AgAu₂K₂ in Imm2
functional: r2SCAN+rVV10
volume per atom: 26.7 A^3/atom

CaO₆SnTi₂ in R3
functional: r²SCAN
crystal density: 4.88 g cm⁻³
energy above the convex hull of competing phases: 92 meV per atom
cohesion energy: 6.09 eV/atom

GeHgS₄Zn(103) in I4̄
functional: r2SCAN+rVV10
remark: may be polar
surface formation energy: 0.62 J/m²

V2FeB2 in P4/mbm, (201) surface
functional: r²SCAN
surface formation energy: 3.29 J/m²

BiIn₂Li in P4/mmm
functional: r²SCAN
volume per atom: 25.1 A^3/atom

Cs14Rb4O7 in P-3, (0001) surface
functional: r2SCAN+rVV10
surface formation energy: 0.06 J/m²

CoMnSn(021) in Cmcm
functional: r²SCAN
vacuum work function: 3.94 eV

TaSb2 in C2/m
functional: r²SCAN
elastic shear modulus: 79 GPa
Young's modulus E: 190 GPa

hR24-tungsten triboride in R3̄m, temperature: 600, bands: hse06
functional: Boltzmann transport with scattering in proportion to the density of states (r2SCAN's bands fitted to HSE06's, with spin-orbit coupling)
Seebeck coefficient α (no doping, 600 K, 1/τ ∝ DOS): 12 μV K⁻¹

AlLiMgP₂ in I4̄
functional: r²SCAN
ion-clamped dielectric constant: 6.81
lowest Γ-point optical vibrational wavenumber: 147 cm⁻¹
frequency of the highest optical mode at the Γ point (LO–TO splitting included): 475 cm⁻¹
average frequency of the IR-active modes: 347 cm⁻¹

MoS₂Te₂W in Pmma
functional: r2SCAN+rVV10
largest principal value of the r2SCAN BTE lattice thermal conductivity tensor at room temperature: 40.51 W/m-K

NbSi₂Ti₈ in Pbam
functional: DFT-LDA
B_0: 143 GPa